First-principles data

With DFT (r2SCAN), we obtain for Al<sub>5</sub>NiCoTa in Pmm2 a density of states within about 0.2 eV of the Fermi level of 0.443 states/eV per atom, a shear modulus (Hill average) of 86.95 GPa, a Young's modulus (Hill average) of 218.9 GPa, a Poisson's ratio (Hill average) of 0.259, a longitudinal speed of sound in a polycrystal of 6.403 km/s and a transverse speed of sound in a polycrystal of 3.652 km/s.
Calculations on MoTi<sub>3</sub>Si<sub>4</sub> in Pmmm (+3% biaxial strain parallel to (001)) with DFT-PBEsol yield a density of states within about 0.2 eV of the Fermi level of 0.627 states/eV per atom, an energy relative to the unstrained cell of 12.89 meV/atom and a mean in-plane stress, positive in tension of 5.026 GPa.